Calculated properties

Within r2SCAN+rVV10, a (1 0 1)-oriented surface of tetragonal SnCs2Br4I2 (I4/mmm) (12.8 Å film) is found to have an electron affinity of 4.83 eV.

Within HSE12s, Ag3Al5 (P1) is found to have a density of states within about 0.4 eV of the Fermi level of 0.244 states/eV per atom.

Within DFT (PBEsol), a (1 0 0)-oriented surface of tetragonal Zn2BaAsSb (P4/nmm) (4.8 Å film) is found to have a work function of 3.89 eV.

An Al_Mo center in beta-MoB2 (1 in 8) was studied in DFT (r2SCAN), where its substitution energy equals 1.60 eV.

The (11-20) surface of Sr2AuAl (R3m) (4.5 Å film) was studied in DFT (r2SCAN), where its surface energy equals 0.63 J/m².

Within r2SCAN+D3(BJ), orthorhombic ZrGeSSe3 (Cmc21) is found to have a hole mass (harmonic mean over directions) of 0.521 m_e.

A neutral v_V center in hexagonal WV2B6 (P6/mmm) (27-atom cell) was studied in DFT (PBEsol), where its density of states within about 0.4 eV of the Fermi level equals 0.354 states/eV per atom.

KYTe2 (R-3m) was studied in DFT (r2SCAN), where its calculated smallest direct gap equals 2.561 eV.

Within BLYP, a (0 0 1)-oriented surface of cubic Pt12W (Im-3) (11.1 Å film) (remark: doubtful: it includes the strain energy of another functional's geometry) is found to have a surface energy of 1.22 J/m².

A (1 1 0)-oriented surface of tetragonal PdNbTiHf (P4mm) (11.5 Å film) was studied in r2SCAN+D3(BJ)-ATM, where its surface energy equals 2.28 J/m².

hexagonal W4TaZr (P63mc) was studied in r2SCAN-L, where its volume equals 18.1 Å³ per atom.

Within DFT-LDA, Zr6CN2 (P-31m) is found to have a density of states within about 0.4 eV of the Fermi level of 0.855 states/eV per atom.